Calculated properties

Crystal, Case, Method, Remark, Gibbs energy change at 25 °C on going from the structure at the foot of the ωB97M-V barrier to the one at its top [kJ/mol]
Si–O bond-breaking reaction of the HF2⁻ anion with the aluminum silicate cluster Si(OH)3-OAl(OH)2(H2O) in water, "with 3 extra explicit water molecules and 1 M etchant, via an associative route", B3LYP-D4/C-PCM, "this method missed its lab check; the metal has fewer neighbors than in many solids, so may react far more easily than its film; the metal may hold too few waters; forms with a further bridge, which can be much lower, were left out", 63.9
aqueous-phase hydrolysis of the Ga-P linkage by water in the Ga(OH)2(H2O)-PH2 cluster representing GaP, "no further explicit waters, etchant at 1 mol/L, hydrolysis", B3LYP-D4/C-PCM, "this method missed its lab check; the metal has fewer neighbors than in many solids, so may react far more easily than its film; the metal may hold too few waters; ωB97M-V's barriers on metals are below measured ones", 72.3
the aqueous cleavage of the Si-O bond of Si(OH)3-OSi(OH)3 (a cluster model of SiO2) by HF with HCl, "3 further explicit waters, etchant at 1 mol/L, its parts already together, associative path", B3LYP-D4/C-PCM, this method missed its lab check, 45.1
aqueous acid attack by H3O⁺ on cluster-modeled GaP (GaCl2(H2O)-PH2) with hydrolytic Ga-P bond rupture, "with 3 extra water molecules treated explicitly, 1 mol L⁻¹ etchant, via hydrolysis", B3LYP-D4/C-PCM, "this method missed its lab check; the metal has fewer neighbors than in many solids, so may react far more easily than its film; the metal may hold too few waters; ωB97M-V's barriers on metals are below measured ones", 43.1
the aqueous cleavage of the Si-Si bond of SiH2-SiH2 in the ring SiH2(SiH2)3 (a cluster model of amorphous silicon) by HF2⁻, "3 further explicit waters, etchant at 1 mol/L, associative path", B3LYP-D4/C-PCM, this method missed its lab check, 76.5
silicon nitride wet-etch step in which H2O cleaves the Si-N bond of the model cluster Si(OH)3-NH2 in aqueous solution, "4 additional explicit water molecules, pure water, associative mechanism", B3LYP-D4/C-PCM, this method missed its lab check; ωB97M-V's Si-N barriers are far below those from measured etch rates, 53.7
the aqueous cleavage of the Zr-O bond of Zr(OH)3-OSi(OH)3 (a cluster model of a silicate of Zr) by HCl, "3 further explicit waters, etchant at 1 mol/L, its parts already together, a path on which the metal first binds the new group", B3LYP-D4/C-PCM, "this method missed its lab check; the vibrations don't confirm a saddle; the metal has fewer neighbors than in many solids, so may react far more easily than its film; the metal may hold too few waters; ωB97M-V's barriers on metals are below measured ones; forms with a further bridge, which can be much lower, were left out", 65.5
Si–O bond cleavage by HF in the low-k organosilicate cluster model Si(CH3)(OH)2-OSiH3 in aqueous solution, "with 3 extra explicit water molecules and 1 M etchant, via an associative route", B3LYP-D4/C-PCM, this method missed its lab check, 77.2
aqueous cleavage of the Si-P bond of SiH2(OH)-PH2 (a cluster model of phosphorus-doped silicon) by water, "3 additional explicit water molecules, pure water, associative mechanism", B3LYP-D4/C-PCM, this method missed its lab check, 104.9
HO2⁻-mediated Ge–H bond oxidation of the SiGe model cluster Ge(SiH3)F2–H in aqueous solution, multistep oxidation in 1 M etchant with 3 extra explicit solvent waters, B3LYP-D4/C-PCM, this method missed its lab check; ωB97M-V's barriers for Ge and SiGe are far above those from measured etch rates, 102.7
H3PO4-assisted Si-N hydrolysis step in aqueous etching of SiBN (modeled by the Si(OH)3-NHBH2 cluster), "3 additional explicit water molecules, 1 M etchant, direct pathway without adduct formation", B3LYP-D4/C-PCM, this method missed its lab check; ωB97M-V's Si-N barriers are far below those from measured etch rates, 95.5
"aqueous etch step in which H2O, aided by the F⁻ ion, breaks the Si-O bond of the SiO2 model cluster SiF3-OSi(OH)3", "with 3 extra explicit water molecules and 1 M etchant, via an associative route", B3LYP-D4/C-PCM, this method missed its lab check, 58.8
aqueous cleavage of the Si-O bond of Si(OH)3-OSO2OH (a cluster model of SiO2 in sulfuric acid) by H3PO4, "with 3 extra explicit water molecules and 1 M etchant, via an associative route", B3LYP-D4/C-PCM, this method missed its lab check, 49.4
In–Sb bond cleavage in InCl2(H2O)-SbH2 (a cluster model of InSb) by HCl in aqueous solution, "via initial addition of the incoming ligand to the metal, 1 M etchant as a preformed complex, 3 added explicit waters", B3LYP-D4/C-PCM, "this method missed its lab check; the metal has fewer neighbors than in many solids, so may react far more easily than its film; the metal may hold too few waters; ωB97M-V's barriers on metals are below measured ones", 80.7
aqueous cleavage of the Si-H bond of Si(OSiH3)3-H (a cluster model of silicon's native oxide) by HF with H3O⁺, "1 M pre-complexed etchant, +3 explicit H2O, associative route", B3LYP-D4/C-PCM, this method missed its lab check, 111.3
HF-mediated Si–N bond cleavage in the Si(NHSiH3)2F-NHSiH3 cluster model of SiN_x in water, "with 3 extra explicit water molecules and 1 M etchant, via an associative route", B3LYP-D4/C-PCM, this method missed its lab check; ωB97M-V's Si-N barriers are far below those from measured etch rates, 56.7